First-principles data

r2SCAN meta-GGA gives trigonal Cd5HgS3Se3 (No. 156) an E_f of -0.7 eV/atom.
MACE-MPA-0 (machine-learned potential) predicts that rhombohedral ScGaSe2Te (No. 160) (remark: doubtful: it includes the strain energy of another functional's geometry) has an E_f of -0.9 eV/atom.
SevenNet-0 (machine-learned potential) predicts that trigonal HfSiC2 (No. 156) has an E_f of -0.2 eV/atom.
DFT (PBE) gives rhombohedral Ga3ScO6 (No. 146) an E_f of -2.2 eV/atom.
DFT (PBE) predicts that monoclinic NaIn (No. 12) has an E_f of -0.1 eV/atom.
r2SCAN meta-GGA gives trigonal Li3Ag3PAs (No. 156) (remark: doubtful: it includes the strain energy of another functional's geometry) an E_f of -0.4 eV/atom.
MACE-MPA-0 (machine-learned potential) gives β-Ga2O3 (C2/m) an E_f of -2.0 eV/atom. In experiments on it, the formation enthalpy is -259.9 kcal/mol (298 K).
MACE-MPA-0 (machine-learned potential) gives CeAg2P2 (P4/nmm) an E_f of -0.4 eV/atom.
r2SCAN meta-GGA gives cubic SrPb2TeO6 (No. 225) an E_f of -1.6 eV/atom.
DFT (PBEsol) gives monoclinic ZrNi3GeSi3 (No. 6) an E_f of -0.5 eV/atom.
AM05 gives triclinic Ag2CdGeSe4 (No. 1) (remark: doubtful: it includes the strain energy of another functional's geometry) an E_f of -0.3 eV/atom.
r2SCAN meta-GGA gives TaWO4 (Pmmm) an E_f of -2.4 eV/atom.
DFT (PBEsol) gives monoclinic TaNbO5 (No. 12) (C2/m atomic arrangement with 0% mixed pairs) (remark: doubtful: it includes the strain energy of another functional's geometry) an E_f of -2.7 eV/atom.
revPBE predicts that LiFeNbO4 (Imma) has an E_f of -2.0 eV/atom.
PET-OMat-S (machine-learned potential) gives Mo2CSi (R-3m) an E_f of -0.1 eV/atom.
DFT (PBEsol) predicts that orthorhombic BST50 (BaSrTi2O6) (No. 25) (remark: doubtful: it includes the strain energy of another functional's geometry) has an E_f of -3.2 eV/atom.
LAK gives tetragonal K2PbBr6 (No. 128) an E_f of -1.4 eV/atom.
r2SCAN meta-GGA gives orthorhombic Sr2OBr2 (No. 65) an E_f of -2.6 eV/atom.
PET-OMAD-S (machine-learned potential) gives orthorhombic AuCdPb8 (No. 21) an E_f of 0.0 eV/atom.
DFT-LDA predicts that a 2D sheet of tantalum ditelluride (TaTe2) has an E_f of -0.2 eV/atom.
PET-OMat-S (machine-learned potential) predicts that CaMoSe2Cl (I-4m2) has an E_f of -0.9 eV/atom.
DFT (PBEsol) gives cubic copper aluminate (CuAl2O4) (No. 227) an E_f of -2.4 eV/atom. Experiment gives CuAl2O4 (Fd-3m) a formation enthalpy of -1823 kJ/mol, or -2.6984 eV/atom (298 K).
DFT-LDA predicts that rhombohedral zinc germanium nitride (ZnGeN2) (No. 160) (remark: doubtful: it includes the strain energy of another functional's geometry) has an E_f of -0.3 eV/atom.
DFT-LDA gives In5BN6 (P3m1) (remark: doubtful: it includes the strain energy of another functional's geometry) an E_f of -0.1 eV/atom.